formula & case & functional & remark & dissociation energy D_0 [eV] \\
\hline
gas-phase dissociation C6F12O⁺ → i-C3F7⁺ + CF3CF2CO & parent molecule: perfluoro(2-methyl-3-pentanone) & ωB97M-V//ωB97X-D3(BJ) & not checked against measurements & 2.13 \\
gas-phase dissociation nBuSH⁺ → nBu + SH⁺ & parent molecule: 1-butanethiol & ωB97M-V//ωB97X-D3(BJ) & not checked against measurements & 4.59 \\
the gas-phase dissociation RhHCl⁺ (rearranged) → RhCl⁺ + H & - & ωB97M-V//ωB97X-D3(BJ) & not checked against measurements & 3.62 \\
gas-phase dissociation WO(NMe2)2⁺ → WO(NMe2)⁺ + NMe2 & - & ωB97M-V//ωB97X-D3(BJ) & not checked against measurements; a ground state's spin is unsure; spin-contaminated & 4.94 \\
fragmentation pathway [CHFBr]⁺ → CFBr + [H]⁺ (gas phase) & - & ωB97M-V//ωB97X-D3(BJ) & not checked against measurements & 8.41 \\
gas-phase dissociation InH2(SMe)⁻ → InH(SMe) + H⁻ & - & ωB97M-V//ωB97X-D3(BJ) & not checked against measurements & 2.98 \\
the gas-phase dissociation TaCl2(NMe2)⁻ → TaCl(NMe2) + Cl⁻ & - & ωB97M-V//ωB97X-D3(BJ) & not checked against measurements; a ground state's spin is unsure; spin-contaminated & 2.08 \\
the gas-phase dissociation GeMeCl3⁻ → GeCl3 + CH3⁻ & - & ωB97M-V//ωB97X-D3(BJ) & not checked against measurements & 4.55 \\
gas-phase dissociation SiCl3(OiPr)⁺ → SiCl2(OiPr) + Cl⁺ & - & ωB97M-V//ωB97X-D3(BJ) & not checked against measurements & 7.79 \\
gas-phase reaction MoHF2⁻ → MoHF + F⁻ & - & ωB97M-V//ωB97X-D3(BJ) & not checked against measurements & 3.36 \\
gas-phase dissociation GaCl2(NMe2)⁻ → GaCl(NMe2) + Cl⁻ & - & ωB97M-V//ωB97X-D3(BJ) & not checked against measurements & 1.97 \\
gas-phase dissociation GeMe2(OMe)⁻ → GeMe2 + OCH3⁻ & - & ωB97M-V//ωB97X-D3(BJ) & not checked against measurements; a structure keeps a stray imaginary mode & 2.66 \\
the gas-phase dissociation GeMe3(OAc)⁺ → GeMe2(OAc) + CH3⁺ & - & ωB97M-V//ωB97X-D3(BJ) & not checked against measurements & 4.42 \\
fragmentation pathway [Hf(SiH3)Cl3]⁺ → Hf(SiH3)Cl2 + [Cl]⁺ (gas phase) & - & ωB97M-V//ωB97X-D3(BJ) & not checked against measurements & 9.37 \\
fragmentation of gas-phase ZnCl(OH)⁺ to OH⁺ and neutral ZnCl & - & ωB97M-V//ωB97X-D3(BJ) & not checked against measurements & 6.01 \\
gas-phase dissociation NbCl5(AsH3)⁺ (in loosely held pieces) → NbCl5 + AsH3⁺ & - & ωB97M-V//ωB97X-D3(BJ) & not checked against measurements; DFT may falsely share the charge between the ion's pieces & 0.96 \\
gas-phase dissociation GeCp(OH)⁻ (rearranged) → GeCp⁻ (rearranged) + OH & - & ωB97M-V//ωB97X-D3(BJ) & not checked against measurements & 4.02 \\
gas-phase dissociation Al(allyl)3⁻ (rearranged) → Al(allyl)2⁻ + allyl & - & ωB97M-V//ωB97X-D3(BJ) & not checked against measurements & 1.78 \\
the gas-phase dissociation ZnHPh⁺ → ZnPh + H⁺ & - & ωB97M-V//ωB97X-D3(BJ) & not checked against measurements & 8.11 \\
dissociation of gaseous CoF2(OH)⁻ into CoF2 and OH⁻ & - & ωB97M-V//ωB97X-D3(BJ) & not checked against measurements & 3.68 \\
gas-phase dissociation BMe2Cl⁺ → BMe2⁺ + Cl & - & ωB97M-V//ωB97X-D3(BJ) & not checked against measurements & 1.02 \\
gas-phase cleavage of the parent ion AlBrI⁺ into the fragment ion AlI⁺ and atomic Br & - & ωB97M-V//ωB97X-D3(BJ) & not checked against measurements & 3.67 \\
gas-phase dissociation HfCl(NMe2)2⁺ → Hf(NMe2)2⁺ + Cl & - & ωB97M-V//ωB97X-D3(BJ) & not checked against measurements & 5.05 \\
the gas-phase dissociation ZnCl(dmae)⁻ → ZnCl + dmae⁻ & dmae: 2-dimethylaminoethoxo & ωB97M-V//ωB97X-D3(BJ) & not checked against measurements & 2.68 \\
the gas-phase dissociation Ca(O2CH)⁺ → Ca⁺ + O2CH & - & ωB97M-V//ωB97X-D3(BJ) & not checked against measurements & 5.38 \\
Sn(OH)2⁻ + OH dissociation channel of gas-phase Sn(OH)3⁻ & - & ωB97M-V//ωB97X-D3(BJ) & not checked against measurements & 4.25 \\
fragmentation pathway [NiFCl]⁺ → NiF + [Cl]⁺ (gas phase) & - & ωB97M-V//ωB97X-D3(BJ) & not checked against measurements; a ground state's spin is unsure & 5.42 \\
dissociation of BrCN⁻ into CN⁻ and Br in the gas phase & parent molecule: cyanogen bromide & ωB97M-V//ωB97X-D3(BJ) & not checked against measurements & 1.14 \\
removal of a neutral PF3 fragment from CuCl(PF3)⁺ in vacuum to leave CuCl⁺ & - & ωB97M-V//ωB97X-D3(BJ) & not checked against measurements; the double hybrid and the other functionals disagree & 1.58 \\
gas-phase dissociation ZrCl3(OtBu)⁻ → ZrCl3⁻ + OtBu & - & ωB97M-V//ωB97X-D3(BJ) & not checked against measurements; a ground state's spin is unsure & 4.73 \\
the gas-phase dissociation ZnCl(OAc)⁺ (rearranged) → Zn(OAc)⁺ + Cl & - & ωB97M-V//ωB97X-D3(BJ) & not checked against measurements & 2.11 \\
dissociation of HNCO⁻ into NCO⁻ and H in the gas phase & parent molecule: isocyanic acid & ωB97M-V//ωB97X-D3(BJ) & not checked against measurements; the ion is at best metastable & 0.70 \\